DFT results

| Compound | Case | Functional | Remark | Thermodynamic threshold energy at 0 K [eV] |
|---|---|---|---|---|
| the gas-phase dissociative ionization e⁻ + SiCl2(thf) → SiCl(thf)⁺ + Cl + 2 e⁻ | thf: tetrahydrofuran | ωB97M-V//ωB97X-D3(BJ) | not checked against measurements | 10.01 |